[r2SCAN+rVV10] BaZnIn6 [#123], point defect Ba_i⁰, 32-atom simulation cell: mean density of states in a window of roughly ±0.4 eV centred on EF = 0.304 states/eV per atom
[SevenNet-0 (machine-learned potential)] TiPd14Sn [#123], point defect Va_Pd⁰ (site 4 of 5), supercell size: 32 atoms, reference: pure elements: formation enthalpy = 0.77 eV
[r2SCAN+rVV10] TaNb2Mo3 [#65]: atomic volume = 16.5 Å3/atom
[r2SCAN+D3(BJ)-ATM+SOC] Pd5SnTe2 [#139]: mean density of states in a window of roughly ±0.2 eV centred on EF = 0.389 states/eV per atom
[PBEsol] VIr6Rh [#123], point defect W_V, on 1 of 4 sublattice sites: mean density of states in a window of roughly ±0.4 eV centred on EF = 0.919 states/eV per atom
[r2SCAN] Pt6Cu5Al [C2/m], Zn substituting for Cu (site 3 of 3), 1 in 15: lattice parameter a = 3.953 Å, b lattice parameter = 11.84 Å, c-axis length = 6.967 Å, average nearest-neighbor distance at the 12-coordinate dopant site = 2.687 Å, change in average atomic volume = 0.303 %
[PET-OMat-S (machine-learned potential)] CaPtAl (10-10) surface [#189], 17.8 Å thick: surface energy = 0.89 J/m²
[r2SCAN] Au8CuGe2 [C2/m]: mean density of states in a window of roughly ±0.4 eV centred on EF = 0.295 states/eV per atom
[HSE06] SrMgAu2Ge2 [C2/m], In substituting for Au, 1 in 8 (remark: doubtful): substitution energy E_sub = 0.91 eV
[vdW-DF-C09] Ti2V4W3 [P-3m1], (10-11) surface, 10.2 Å film (remark: doubtful): WF = 3.12 eV
[HSEsol] L12 CrPt3 [#221], point defect Ge_Pt, doped with 16.7% germanium (remark: doubtful: the cells may be in different spin or electronic states, so their differences needn't come from the stated change): mean density of states in a window of roughly ±0.4 eV centred on EF = 0.418 states/eV per atom, spin polarisation near the Fermi level = 19.57 %, net spin magnetisation per cell = 7.946 Bohr magnetons, largest single-site spin moment (m_max) = 3.592 Bohr magnetons
[SOGGA] Hf4RuRh3 [I4/mmm], Ta substituting for Hf, 1 in 16: substitution energy E_sub = 1.21 eV
[HSE06] MgMn2Cl6 [#12], two-dimensional structure, 1 ML (remark: not the ground state): E_vac − E_CBM = 3.05 eV
[r2SCAN] SrAg2GeS4 [#23], point defect Na_Ag, on 1 of 8 sublattice sites: substitution energy E_sub = -1.81 eV
[HSE06] YAgS2 (100) surface [#10], 13.0 Å thick: surface energy = 0.32 J/m²
[PET-OMat-S (machine-learned potential)] Rh2NiIn3 [P-3m1] (remark: without LO-TO splitting): highest phonon wavenumber at q = 0 (without LO–TO splitting) = 175 cm-1
[r2SCAN] MgAl2GeN4 [#6], point defect S_N (next to 1 Al, 1 Ge and 2 Mg), on 1 of 16 sublattice sites: substitution energy E_sub = 2.76 eV
[PET-OMat-S (machine-learned potential)] VNi2Zn [Cmmm]: atomic volume = 12.0 Å3/atom
[SevenNet-0 (machine-learned potential)] HfAgZn (100) surface [#129], 7.8 Å thick: surface energy = 1.35 J/m²
[rVV10] ZrPtSSe3 [#6]: Voigt–Reuss–Hill shear modulus = 21.51 GPa, Hill-averaged Young's modulus = 54.88 GPa, Poisson's ratio from the Hill-averaged bulk and shear moduli = 0.276
[r2SCAN] Ca2Ag (101) surface [#140], 12.2 Å thick: surface energy = 0.58 J/m²
[mBEEF] Ti2Te (100) surface [#139], 8.7 Å thick: computed band gap Eg = 0.00 eV
[PBEsol+DMFT] MnRhNiGa [#216]: computed band gap Eg = 0.00 eV
[PBEsol+D3(BJ)] La2Bi2O4TeSe [#6] (remark: doubtful: it includes the strain energy of another functional's geometry): mixing enthalpy with respect to P21/m LaBiO2Se and P21/m LaBiO2Te = 9.186 meV atom⁻¹